Calculated properties

At the r2SCAN+rVV10 level, the reaction MoCl5 → MoCl4* + Cl* at a full inhibitor layer of diethyl disulfide (bound by Et2S2 → 2 C2H5S*; 2.6 per nm²) on clean Mo(110) (in-plane cell area 1.54 nm²) (remark: not checked against measurements; the inhibitors move aside, over an unknown barrier) shows a reaction energy (from the separated reactants to the adsorbed products) of -4.88 eV.
According to optB88-vdW//rev-vdW-DF2, the carbon-depositing step CCHCHCCC* → CCHCHCC* + C* on the (10-11) face of ruthenium (remark: not checked against measurements) has a reaction energy (each species adsorbed separately) of -0.30 eV.
According to r2SCAN on r2SCAN+rVV10 geometries, the reaction Si-H + CH3OH → Si-OCH3 + H2 of one molecule with one Si-H bond in amorphous SiCN:H with a hydrogen content of 39 at.% (simulation cell Si36N22C28H54) (lowest among the bonds of this kind examined) (remark: the same calculation in r2SCAN+rVV10 missed its lab check on reaction energies; the glass is a bond-switching model) has a reaction energy (from the free gas and the empty glass, with the by-product removed to the gas, negative if favourable) of -1.03 eV.
According to r2SCAN+rVV10, the etch step (*O)3Si(CH3) + HF(g) + H2O(g) → (*O)3SiF + CH4(g) + H2O(g) (HF replacing CH3, with H2O as the proton's relay) on amorphous SiO2 slab with 4.1 Si-bound CH3 groups per nm² of surface (reaction site: Si, initial bonds to O: 1.61, 1.64 and 1.66 Å, to C: 1.84 Å, bond broken: 1.84 Å, cell area: 1.45 nm²) (remark: not checked against measurements; may include the release of crowding strain; one patch of a glass that a learned potential made; one site of one small amorphous model) has a reaction energy (from the separated reactants to the separated products) of -1.71 eV, a reaction energy (from the separated reactants to the adsorbed products, before desorption) of -2.19 eV and a desorption energy of both gaseous products of 0.48 eV.
According to optB88-vdW//r2SCAN+rVV10, the reaction Mo(CO)6 → Mo(CO)5* + CO on TiN(111) with a full monolayer of O at the next-layer N lattice sites and 1/3 ML H bonded to O (in-plane cell area 0.93 nm²) (remark: not checked against measurements) has a reaction energy (from the separated reactants to the adsorbed products) of -0.12 eV, a reaction energy (from the separated reactants to the separated products) of 0.26 eV and a desorption energy of the gaseous product of 0.38 eV.
At the rev-vdW-DF2 level, the elementary step BH2N(C(CH3)(NCH3))(CH3)* → BH2* + Me-amd* on the (111) surface of rhodium (Me-amd: N,N'-dimethylacetamidinate) (remark: not checked against measurements) shows a reaction energy (each species adsorbed separately) of 0.39 eV.